First-principles data

- single Mo atom on free-standing ML 1T-TiS2 with a top-bottom S vacancy pair at the shortest possible separation: rev-vdW-DF2 on r2SCAN+rVV10 geometries (remark: not checked against measurements; the empty opening is metastable; assumes that the spin changes freely; a lower state that displaces an atom of the sheet isn't counted) barrier to pass through the sheet from its deepest site 1.58 eV
- single Ag atom on defective monolayer h-BN (free-standing, 4-atom vacancy: one B and its three first neighbours): rev-vdW-DF2 on r2SCAN+rVV10 geometries (remark: not checked against measurements; leaving the opening costs more; this method shows no barrier at that structure) barrier to pass through the sheet from its deepest site -0.01 eV
- lone gallium adatom on suspended monolayer 1H-MoS2 with one Mo and three of its coordinating S atoms missing, cut from the upper surface: r2SCAN+rVV10 (remark: not checked against measurements; leaving the opening costs more) barrier to pass through the sheet from its deepest site 0.88 eV
- single Co atom on freestanding pristine monolayer GaSe: rev-vdW-DF2 on r2SCAN+rVV10 geometries (remark: not checked against measurements) barrier to pass through the sheet from its deepest site 1.51 eV
- lone tin adatom on suspended monolayer 1H-MoSe2 with a molybdenum monovacancy: RPBE on r2SCAN+rVV10 geometries (remark: not checked against measurements; leaving the opening costs more) barrier to pass through the sheet from its deepest site 1.71 eV
- one Au atom on free-standing monolayer 1H-TaS2 with one Ta vacancy: r2SCAN+rVV10 on rev-vdW-DF2 geometries (remark: not checked against measurements; leaving the opening costs more; noisy, as this method makes the sheet falsely magnetic) barrier to pass through the sheet from its deepest site 1.55 eV
- one Hf adatom on unsupported graphene with a four-atom hole (a C and its three first neighbours) whose 6 dangling bonds are each passivated by one H: rev-vdW-DF2 on r2SCAN+rVV10 geometries (remark: not checked against measurements; assumes that the spin changes freely; leaving the opening costs more; a lower state that displaces an atom of the sheet isn't counted) barrier to pass through the sheet from its deepest site 0.30 eV
- single Nb atom on freestanding 1T-PtS2 monolayer with one S vacancy in the top S layer: rev-vdW-DF2 on r2SCAN+rVV10 geometries (remark: not checked against measurements; assumes that the spin changes freely; a lower state that displaces an atom of the sheet isn't counted) barrier to pass through the sheet from its deepest site 1.87 eV
- one W atom on free-standing monolayer 1T-SnS2 with one S vacancy in the upper face: RPBE on r2SCAN+rVV10 geometries (remark: not checked against measurements; may not be converged) barrier to pass through the sheet from its deepest site 3.21 eV
- single W atom on freestanding pristine monolayer InSe: HSE06+rVV10 on r2SCAN+rVV10 geometries (remark: not checked against measurements) barrier to pass through the sheet from its deepest site 2.63 eV
- single Fe atom on free-standing ML 1T-TiS2 with a top-bottom S vacancy pair at the shortest possible separation: HSE06+rVV10 on r2SCAN+rVV10 geometries (remark: not checked against measurements; the empty opening is metastable) barrier to pass through the sheet from its deepest site 1.25 eV
- single Ir atom on freestanding pristine monolayer GaS: RPBE on r2SCAN+rVV10 geometries (remark: not checked against measurements) barrier to pass through the sheet from its deepest site 2.79 eV
- one Sr atom on free-standing pristine monolayer GaS: rev-vdW-DF2 on r2SCAN+rVV10 geometries (remark: not checked against measurements) barrier to pass through the sheet from its deepest site 3.32 eV
- single Ta atom on freestanding pristine monolayer 1H-MoS2: RPBE on r2SCAN+rVV10 geometries (remark: not checked against measurements; a lower state that displaces an atom of the sheet isn't counted) barrier to pass through the sheet from its deepest site 2.23 eV
- Ir on free-standing pristine 1L 1H-WSe2 under +6% biaxial strain (tensile): HSE06+rVV10 on r2SCAN+rVV10 geometries (remark: not checked against measurements) barrier to pass through the sheet from its deepest site 1.89 eV
- single Ir atom on freestanding pristine monolayer InSe: RPBE on r2SCAN+rVV10 geometries (remark: not checked against measurements) barrier to pass through the sheet from its deepest site 1.77 eV
- lone iridium adatom on suspended monolayer 1H-MoTe2 with a molybdenum monovacancy: HSE06+rVV10 on r2SCAN+rVV10 geometries (remark: not checked against measurements; leaving the opening costs more) barrier to pass through the sheet from its deepest site 5.27 eV
- single Hf atom on freestanding 1T-PtS2 monolayer with one S vacancy in the top S layer: HSE06+rVV10 on r2SCAN+rVV10 geometries (remark: not checked against measurements; assumes that the spin changes freely; a lower state that displaces an atom of the sheet isn't counted; a site away from the opening is lower) barrier to pass through the sheet from its deepest site 3.69 eV
- Pt adatom on a free-standing 1H-MoTe2 monolayer with a V_Te2 column vacancy (top and bottom Te of the same column missing): HSE06+rVV10 on r2SCAN+rVV10 geometries (remark: not checked against measurements; leaving the opening costs more) barrier to pass through the sheet from its deepest site 0.91 eV
- isolated Au atom on free-standing monolayer 1H-MoS2 containing a tilt grain boundary of misorientation angle 21.8° made of 5- and 7-membered rings with S-S homoelemental bonds: RPBE on r2SCAN+rVV10 geometries (remark: not checked against measurements) barrier to pass through the sheet from its deepest site 0.93 eV
- Ru on free-standing pristine 1L 1H-MoS2 under +6% biaxial strain (tensile): r2SCAN+rVV10 (remark: not checked against measurements; may not be converged; assumes that the spin changes freely) barrier to pass through the sheet from its deepest site 1.39 eV
- single Hf atom on freestanding pristine monolayer GaS: r2SCAN+rVV10 (remark: not checked against measurements; the highest hop lies on one face, not in the crossing; a lower state that displaces an atom of the sheet isn't counted) barrier to pass through the sheet from its deepest site 1.69 eV
- lone Mo atom on a substrate-free pristine 1T-PtS2 single layer: rev-vdW-DF2 on r2SCAN+rVV10 geometries (remark: not checked against measurements) barrier to pass through the sheet from its deepest site 2.10 eV
- lone bismuth adatom on suspended monolayer 1H-MoSe2 with a molybdenum monovacancy: HSE06+rVV10 on r2SCAN+rVV10 geometries (remark: not checked against measurements; assumes that the spin changes freely; leaving the opening costs more) barrier to pass through the sheet from its deepest site 2.59 eV
- one V atom on free-standing monolayer 1H-MoS2 with two neighbouring empty S columns: RPBE on r2SCAN+rVV10 geometries (remark: not checked against measurements; assumes that the spin changes freely; leaving the opening costs more) barrier to pass through the sheet from its deepest site 1.95 eV
- one Mg atom on free-standing graphene with a divacancy: rev-vdW-DF2 on r2SCAN+rVV10 geometries (remark: not checked against measurements; leaving the opening costs more) barrier to pass through the sheet from its deepest site 0.47 eV
- lone Nb atom on a substrate-free pristine 1T-SnS2 single layer: RPBE on r2SCAN+rVV10 geometries (remark: not checked against measurements; may not be converged; assumes that the spin changes freely) barrier to pass through the sheet from its deepest site 3.69 eV
- lone antimony adatom on suspended monolayer 1H-MoS2 with a molybdenum monovacancy: HSE06+rVV10 on r2SCAN+rVV10 geometries (remark: not checked against measurements; assumes that the spin changes freely; leaving the opening costs more) barrier to pass through the sheet from its deepest site 2.96 eV
- lone Ir atom on a substrate-free pristine 1T-PtSe2 single layer: rev-vdW-DF2 on r2SCAN+rVV10 geometries (remark: not checked against measurements; may not be converged; a lower state that displaces an atom of the sheet isn't counted) barrier to pass through the sheet from its deepest site 1.45 eV
- single Ru atom on freestanding pristine monolayer 1H-MoTe2: r2SCAN+rVV10 (remark: not checked against measurements) barrier to pass through the sheet from its deepest site 2.34 eV
- one Ru atom on free-standing graphene with a divacancy whose 4 rim atoms each carry one H: r2SCAN+rVV10 (remark: not checked against measurements; leaving the opening costs more; a lower state that displaces an atom of the sheet isn't counted) barrier to pass through the sheet from its deepest site 1.36 eV
- lone hafnium adatom on suspended monolayer 1H-MoSe2 with a molybdenum monovacancy: HSE06+rVV10 on r2SCAN+rVV10 geometries (remark: not checked against measurements; leaving the opening costs more) barrier to pass through the sheet from its deepest site 7.07 eV